bare Mo(110) vs. amorphous Si3N4, NH2 and NH densities 4.3 and 4.3 nm⁻², initial uptake of Mo(CO)6 after the inhibitor pyrrole (100 Pa; a full layer wherever it stays), precursor at 10 Pa by transition-state theory on r2SCAN+rVV10 (no better than guessing on published processes) (remark: this method missed its lab check on sticking probabilities; first steps on ideal surfaces, not a film's selectivity; one patch of a glass that a learned potential made; the slab has a lower form; this approach missed its lab check on selectivity; uptake on Mo(110) may be too low; uptake on Si3N4 is rough) => base-10 logarithm of the uptake rate on Mo(110) relative to Si3N4 at 150 °C -0.1, base-10 logarithm of the uptake rate on Mo(110) relative to Si3N4 at 250 °C -0.7, base-10 logarithm of the uptake rate on Mo(110) relative to Si3N4 at 350 °C -1.1